Simulation summary

r²SCAN+rVV10 run on BiLaNa2Se4 in P2/m finished: average atomic basin volume of sodium from Bader analysis = 9.8 Å³, average atomic basin volume of lanthanum from Bader analysis = 21.8 Å³, average atomic basin volume of bismuth from Bader analysis = 23.7 Å³, average atomic basin volume of selenium from Bader analysis = 38.2 Å³
r2SCAN meta-GGA run on BaOHBr in Pnma finished: average atomic basin volume of barium from Bader analysis = 26.6 Å³, average atomic basin volume of oxygen from Bader analysis = 17.9 Å³, average atomic basin volume of hydrogen from Bader analysis = 3.2 Å³, average atomic basin volume of bromine from Bader analysis = 40.2 Å³
r2SCAN meta-GGA run on Mo4W5V4 in C2/m finished: average atomic basin volume of vanadium from Bader analysis = 11.3 Å³, average atomic basin volume of tungsten from Bader analysis = 17.2 Å³, average atomic basin volume of molybdenum from Bader analysis = 16.0 Å³
r2SCAN meta-GGA run on Sn3La2 in P-1 finished: average atomic basin volume of lanthanum from Bader analysis = 25.3 Å³, average atomic basin volume of tin from Bader analysis = 33.6 Å³
r2SCAN meta-GGA run on ScCo2BC in Cmcm finished: average atomic basin volume of scandium from Bader analysis = 9.2 Å³, average atomic basin volume of cobalt from Bader analysis = 10.7 Å³, average atomic basin volume of boron from Bader analysis = 9.7 Å³, average atomic basin volume of carbon from Bader analysis = 11.1 Å³
r2SCAN meta-GGA run on Ga8Cu2Ni in C2/m finished: average atomic basin volume of nickel from Bader analysis = 13.9 Å³, average atomic basin volume of copper from Bader analysis = 14.4 Å³, average atomic basin volume of gallium from Bader analysis = 16.0 Å³
r²SCAN+U+rVV10 run on WOF3 in C2/m finished: average atomic basin volume of tungsten from Bader analysis = 9.6 Å³, average atomic basin volume of oxygen from Bader analysis = 13.0 Å³, average atomic basin volume of fluorine from Bader analysis = 13.1 Å³
r²SCAN+rVV10 run on Pt2IrLa6Br3 in C2/m finished: average atomic basin volume of lanthanum from Bader analysis = 24.5 Å³, average atomic basin volume of iridium from Bader analysis = 34.0 Å³, average atomic basin volume of platinum from Bader analysis = 35.1 Å³, average atomic basin volume of bromine from Bader analysis = 36.7 Å³